zinc-blende indium monophosphide [F-43m], Se–P defect pair (Se_P–P_In), net charge +1 e by r²SCAN => Bader charge of P (one atom 1.6 Å from the defect's centre) 0.09 e, Bader charge of P (mean over 3 atoms 3.1 Å from the defect's centre) -0.58 e, Bader charge of In (mean over 3 atoms 3.4 Å from the defect's centre) 0.86 e, Bader charge of In (mean over 6 atoms 4.3 Å from the defect's centre) 0.83 e, Bader charge of P (mean over 3 atoms 5.3 Å from the defect's centre) -0.81 e
amorphous In-Zn oxide (In:Zn = 5:1), In atom (bonded to 6 O at 2.10 to 2.33 Å), defect-free, quenched sample 7 by HSE06 on r2SCAN geometries (remark: such values missed their lab check, which had only other elements; a learned potential made the glass) => quadrupole coupling C_Q of ¹¹⁵In -175 MHz
4H-carborundum [P63mc], Ca atom occupying a Si lattice site, 4H polytype, charge -1, spin 1/2, on the quasi-cubic site of Si, about Cs symmetry, nucleus: Si with 4 C at 1.86 to 1.90 Å, 1.86 Å from the atom with the most spin, mean of 3 alike by HSE06 => net spin on the atom (in its Voronoi cell) 0.002 electrons, net s spin on the atom (in its PAW sphere) -0.003 electrons, net p spin on the atom (in its PAW sphere) -0.009 electrons, net d spin on the atom (in its PAW sphere) 0.010 electrons
wurtzite aluminium nitride [P63mc], Tc atom occupying an Al lattice site, charge +1, spin 1/2, about Cs symmetry, nucleus: Al with 4 N at 1.87 to 1.91 Å, 3.16 Å from the atom with the most spin, mean of 2 alike by HSE06 => quadrupole coupling eQVzz/h of ²⁷Al 3.91 MHz, field-gradient asymmetry η 0.64, net spin on the atom (in its Voronoi cell) 0.006 electrons, net s spin on the atom (in its PAW sphere) 0.002 electrons, net p spin on the atom (in its PAW sphere) 0.003 electrons, net d spin on the atom (in its PAW sphere) 0.001 electrons
amorphous SiO2 with 4.1 OH per nm², reaction O-H* + O-Mn(EtCp)* → (O)2Mn* + EtCpH (later ligand exchange; following O-H* + Mn(EtCp)2 → O-Mn(EtCp)* + EtCpH; the grafted Mn is bonded to one O and one OH of the surface), 1.45 nm² cell by r2SCAN+rVV10 (remark: one patch of a glass that a learned potential made; the reference surface isn't in its lowest form) => Bader charge of the reacting O atom at the transition state -1.50 e, Bader charge of the reacting H atom at the transition state 0.45 e, Bader charge of the reacting Mn atom at the transition state 1.43 e
wurtzite gallium mononitride [P63mc], vacancy–Zn defect pair (V_N–Zn_Ga), lowest-energy configuration for each charge state by r²SCAN (remark: not checked against measurements) => lowest principal value of the elastic dipole (positive if it expands the crystal) (charge +2, Fermi level at the valence band top) 9.0 eV, middle principal value of the elastic dipole (positive if it expands the crystal) (charge +2, Fermi level at the valence band top) 14.6 eV, highest principal value of the elastic dipole (positive if it expands the crystal) (charge +2, Fermi level at the valence band top) 16.1 eV
(110)-oriented silicon in which every top surface atom carries one F atom, etch step (*Si)(*SiF)2SiF + Cl2(g) → (*Si)(*SiF)SiClF + *SiClF (Cl2 breaking the Si-Si chain bond), cell area 1.25 nm² by r2SCAN+rVV10 (remark: not checked against measurements) => adsorption energy before reaction (negative if bound) -0.28 eV, reaction energy (from the separated reactants to the product) -1.80 eV
interstitial H in amorphous In-W-Zn-O with an In:W:Zn atomic ratio of 3:1:2 by DD-PBE0 (remark: a learned potential made the glass; not checked against measurements; single trapped electrons weren't searched, and may be lower in hybrids) => standard deviation over samples of the transition level (+1/-1, between each charge's most stable site, counting only the hydride at -1) 0.15 eV, standard deviation over samples of the transition level (+1/-1, between each charge's most stable site) 0.27 eV
HfO2(-111) (monoclinic, fluorinated surface, 18.3 F/nm²), ligand transfer F* + SiCl(CH3)3 → Cl* + SiF(CH3)3, which hands Cl to a top Hf atom (originally bonded to 5 F and 3 O), 1.31 nm² supercell by r2SCAN+rVV10 (remark: a surface atom is also pulled from its site; the product has a lower form; the starting site has a lower form; the surface is metastable, as it has a lower form) => zero-point correction to the reaction energy (from the separated reactants to the separated products) -0.01 eV
elementary step TaI5* → TaI4* + I* on the Si-terminated (10-12) surface of TaSi2 at a preadsorbed Si coverage of 11.8 nm⁻², supercell area of 1.53 nm² by harmonic transition-state theory on RPBE//rev-vdW-DF2 (remark: the saddle has no imaginary mode on a rigid slab; may be too fast, as any rise to the separated fragments isn't counted) => log10 of the reaction probability per collision from the gas (300 °C) -5.6
cubic vanadium metal (V) [Im-3m], under [100] uniaxial tensile stress by r²SCAN (remark: not checked against measurements; approximate; only a few wavevectors were tested) => true stress at the first instability (an elastic one) 9.07 GPa, engineering tensile strain at the first instability 6.0 %
H2O adsorbed on Ru(0001) precovered with 1.3 dmpd per nm², 1.59 nm² cell, dmpd: 2,4-dimethylpentadienyl by r2SCAN+rVV10//rev-vdW-DF2 (remark: the same calculation in rev-vdW-DF2 missed its lab check on clean surfaces; the clean surface's cell may differ in width) => change in adsorption energy from the clean surface (positive if weaker) 0.10 eV
*SiCl3I → *SiCl2I + *Cl on Mo5Si3(110) (Si-terminated) by optB88-vdW//rev-vdW-DF2 (remark: not checked against measurements) => reaction energy (each species adsorbed separately) -1.50 eV
Ge(100)-(2×1), with one H on each dimer atom, after adsorbing 1.6 HCl per nm², removal of one surface atom as GeH2(g), 1.28 nm² cell by HSE06//r2SCAN+rVV10 (remark: not checked against measurements; a rebuilt layer, which a real surface needn't reach; an upper bound) => removal energy (at the easiest site found, with any ligands taken from the surface) 3.69 eV
surface reaction HCOOH* → HCO* + OH* on the (211) facet of Ir precovered with 1.6 acac nm⁻², 1.82 nm² cell, acac: acetylacetonate by harmonic transition-state theory on RPBE//rev-vdW-DF2 (remark: the layer rearranges into a lower form than its reference; the layer has a lower arrangement that the search missed; counts from the reactant's rearranged layer; the top may be too high, as its layer is in a higher form than the reactant's; the search may have missed a lower arrangement of the layer) => log10 of the forward rate constant in s⁻¹ (200 °C) 3.3, log10 of the forward rate constant in s⁻¹ (300 °C) 4.8, log10 of the forward rate constant in s⁻¹ (400 °C) 5.8
β-Ga2O3 [C2/m], Al on Ga's site next to a vacancy of O, on the Ga site with 6 O neighbours at a mean 2.00 Å and the O site with 3 Ga neighbours at a mean 1.87 Å, net spin 1 μB at charge +1 and 0 μB at charge 0, in a metastable form at charge +1 by DD-r2SCAN + one-dimensional multiphonon theory with HSE06 coupling (remark: one charge is never the lowest (negative U); the pair isn't bound at some charges; the host also self-traps holes; such values missed their lab check badly, and real capture can be far faster) => direct multiphonon capture cross-section at 300 K (hole capture at charge 0) 4.1e-20 cm²